Calculated properties

formula	symmetry	case	method	remark	average carrier speed at the Fermi level [×10⁵ m/s]
Laves phase CsBi2	Fd-3m, cubic	r2SCAN structure	LAK	without dispersion, so weakly bound layers or chains may lie too far apart	11.3
cubic Pt3Bi2S2	I213, cubic	r2SCAN structure	LAK	-	6.70
tetragonal ZrPd2	I4/mmm, tetragonal	r2SCAN structure	DFT-PBEsol	the lattice has imaginary phonons at 295 K in one or more functionals	5.01
hexagonal YPt2Sn	P63/mmc, hexagonal	r2SCAN structure	LAK	-	6.95
Li4Ba3Sn8	C2/m	r2SCAN structure, axes b < c < a	DFT-PBEsol	-	4.65
ZrNbP	Pnma	r2SCAN structure, axes b < a < c	DFT-PBEsol	-	3.96
fcc Ir	Fm-3m	r2SCAN structure	DFT-HSE06	-	10.3
YNiIn2	Cmcm	r2SCAN structure, axes a < c < b	r2SCAN + spin-orbit coupling	-	5.39